Computed values

We ran RPBE//rev-vdW-DF2 on the reaction Mo((CH3)3CN)2Cl2(g) + CH3CH(CH3)OH(g) → Mo(s) + 2 CH3C(CH2)CH3(g) + CH3C(CH3)O(g) + H2(g) + N2(g) + 2 HCl(g) (remark: this method missed its lab check, putting depositions too far uphill) and found that its electronic reaction energy is 2.71 eV, its reaction free energy with each gas at 1 bar (200 °C) is -1.49 eV, its reaction free energy with each gas at 1 bar (300 °C) is -2.23 eV and its reaction free energy with each gas at 1 bar (400 °C) is -2.97 eV.